| Crystal | Space group | Case | Method | Remark | Result |
|---|---|---|---|---|---|
| ferroelectric NbLiO<sub>3</sub> | - | carbon at the oxygen position | r2SCAN | - | carbon Bader net charge at a total defect charge of +4 1.24 e; carbon Bader net charge at a total defect charge of -2 -1.46 e |
| Al<sub>2</sub>MgO<sub>4</sub> spinel | - | carbon at the oxygen position | r2SCAN | this charge state isn't settled | carbon Bader net charge at a total defect charge of +4 1.03 e; carbon Bader net charge at a total defect charge of +3 0.20 e; carbon Bader net charge at a total defect charge of +1 -1.05 e; carbon Bader net charge at a total defect charge of 0 -1.74 e; carbon Bader net charge at a total defect charge of -1 -2.39 e; carbon Bader net charge at a total defect charge of -2 -3.02 e |
| bare GaN(0001)-2×2 surface with Ga adatoms | - | neutral C atom on N's site, in-plane supercell area 1.05 nm² | r2SCAN+rVV10 | the polar slab has an unscreened field | Bader charge of the C atom (in the second atomic layer) -1.57 e; Bader charge of the C atom (in the fourth atomic layer) -1.72 e; Bader charge of the C atom (in the sixth atomic layer) -1.69 e |
| ordered Hf<sub>0.5</sub>Zr<sub>0.5</sub>O<sub>2</sub> | #2 | carbon at the oxygen position, ordered alloy, host site 2i (neighbors: 1 × Hf, 2 × Zr, 1 × O, ⟨d⟩ = 2.20 Å) | r2SCAN | - | carbon Bader net charge at a total defect charge of +6 2.34 e; carbon Bader net charge at a total defect charge of +4 1.08 e; carbon Bader net charge at a total defect charge of +3 0.50 e; carbon Bader net charge at a total defect charge of +1 -0.50 e; carbon Bader net charge at a total defect charge of -1 -1.46 e; carbon Bader net charge at a total defect charge of -2 -1.76 e |
| alpha-Ga<sub>2</sub>O<sub>3</sub> | - | carbon interstitial defect | r2SCAN | - | carbon Bader net charge at a total defect charge of +4 2.32 e; carbon Bader net charge at a total defect charge of +2 1.01 e; carbon Bader net charge at a total defect charge of -1 -0.36 e; carbon Bader net charge at a total defect charge of -2 -0.73 e |
| cubic Y<sub>2</sub>O<sub>3</sub> | - | carbon interstitial defect | r2SCAN | this charge state isn't settled | carbon Bader net charge at a total defect charge of +4 2.30 e; carbon Bader net charge at a total defect charge of +2 1.07 e; carbon Bader net charge at a total defect charge of +1 0.37 e; carbon Bader net charge at a total defect charge of 0 -0.17 e; carbon Bader net charge at a total defect charge of -1 -0.66 e; carbon Bader net charge at a total defect charge of -2 -1.18 e |
| sapphire (Al<sub>2</sub>O<sub>3</sub>) | - | carbon interstitial defect | r2SCAN | - | carbon Bader net charge at a total defect charge of +4 2.35 e; carbon Bader net charge at a total defect charge of +2 0.81 e; carbon Bader net charge at a total defect charge of 0 -0.41 e; carbon Bader net charge at a total defect charge of -1 -1.22 e; carbon Bader net charge at a total defect charge of -2 -1.86 e |
| cristobalite-like GeSe2 | I-42d | C on Se's site | r2SCAN+rVV10 | - | carbon Bader net charge at a total defect charge of 0 -1.02 e; carbon Bader net charge at a total defect charge of -1 -1.02 e; carbon Bader net charge at a total defect charge of -2 -1.12 e |
| ZrO2 | Pca21 | C on O's site, on the 4a site with 3 Zr + 1 O neighbours at a mean 2.23 Å | r2SCAN | - | carbon Bader net charge at a total defect charge of +4 1.09 e; carbon Bader net charge at a total defect charge of +3 0.53 e; carbon Bader net charge at a total defect charge of +2 -0.04 e; carbon Bader net charge at a total defect charge of +1 -0.52 e; carbon Bader net charge at a total defect charge of -1 -1.47 e; carbon Bader net charge at a total defect charge of -2 -1.85 e |
| c-BP | - | carbon at the phosphorus position | r2SCAN | - | carbon Bader net charge at a total defect charge of -1 -1.88 e |
| wurtzite GaN | P63mc | interstitial C | r2SCAN | this charge state isn't settled | carbon Bader net charge at a total defect charge of 0 -0.24 e |
| GeAsSe | #52 | carbon interstitial defect | r2SCAN+rVV10 | - | carbon Bader net charge at a total defect charge of +1 -1.23 e; carbon Bader net charge at a total defect charge of 0 -1.24 e; carbon Bader net charge at a total defect charge of -1 -1.24 e; carbon Bader net charge at a total defect charge of -2 -1.24 e |
| rutile TiO<sub>2</sub> | - | carbon at the oxygen position | r2SCAN | - | carbon Bader net charge at a total defect charge of +6 2.34 e; carbon Bader net charge at a total defect charge of -2 -1.33 e |
| clean InN(0001)-2×2 with In adatoms | - | neutral C atom on N's site, 1.30 nm² cell | r2SCAN+rVV10 | the polar slab has an unscreened field | Bader charge of the C atom (in the second atomic layer) -1.42 e; Bader charge of the C atom (in the sixth atomic layer) -1.51 e |
| 1T-HfS<sub>2</sub> | - | carbon interstitial defect | r2SCAN+rVV10 | - | carbon Bader net charge at a total defect charge of +4 -0.40 e; carbon Bader net charge at a total defect charge of +2 -1.48 e; carbon Bader net charge at a total defect charge of +1 -1.40 e; carbon Bader net charge at a total defect charge of -1 -1.30 e; carbon Bader net charge at a total defect charge of -2 -1.38 e |
| rhombohedral TiBaO<sub>3</sub> | - | carbon at the titanium position | r2SCAN | - | carbon Bader net charge at a total defect charge of +4 2.26 e; carbon Bader net charge at a total defect charge of 0 2.29 e |
| C on N's site in a stack of monoclinic ZrO2(010) between TiN(001) electrodes with 5.5 more O per nm² | - | in the electrode's outer plane at interface 1, at a site bonded to 5 Ti, 9.2×10¹³ per cm² | HSE06 | one site in one model | Bader effective charge of the C atom (negative = electrons gained) -1.76 e |
| sinoite (Si<sub>2</sub>ON<sub>2</sub>) | - | carbon at the silicon position | r2SCAN | - | carbon Bader net charge at a total defect charge of 0 1.46 e; carbon Bader net charge at a total defect charge of -2 0.59 e |
| C-for-N substitution in a metal-insulator-metal structure (TiN(111) electrodes, orthorhombic Hf<sub>0.5</sub>Zr<sub>0.5</sub>O<sub>2</sub>, 5.6 excess O per nm²) | - | within the electrode, d = 1.1 Å from interface 1, site with 6 Ti bonds, 6.3×10¹³ cm^-2 | LAK | one site in one model | Bader effective charge of the C atom (negative = electrons gained) -2.21 e |
| cadmoselite (CdSe) | - | carbon at the selenium position | r2SCAN+rVV10 | this charge state isn't settled | carbon Bader net charge at a total defect charge of +2 -0.67 e |
| gamma-InSe | #160 | carbon at the selenium position, Wyckoff 3a site, 3-fold coordinated by In, mean neighbour distance 2.65 Å | r2SCAN+rVV10 | - | carbon Bader net charge at a total defect charge of 0 -1.07 e; carbon Bader net charge at a total defect charge of -1 -1.14 e |
| B3 AlP | - | carbon at the aluminum position | r2SCAN | - | carbon Bader net charge at a total defect charge of +1 -0.95 e |
| rhombohedral Sb<sub>2</sub>Te<sub>3</sub> | #166 | carbon at the antimony position | r2SCAN+rVV10 | - | carbon Bader net charge at a total defect charge of +1 -1.00 e; carbon Bader net charge at a total defect charge of 0 -1.02 e; carbon Bader net charge at a total defect charge of -1 -1.05 e |
| β-MoSi2 | P6222 | interstitial C | r2SCAN | may be far off, from a poor partition | carbon Bader net charge at a total defect charge of 0 -2.29 e; carbon Bader net charge at a total defect charge of -2 -2.74 e |